Calculated properties

Calculations on the Mg-Bi compound Mg5Bi (Pmmn, orthorhombic) with DFT-r2SCAN yield an interband ε2 (3 eV) of 8.6 and an interband ε2 (5 eV) of 1.8.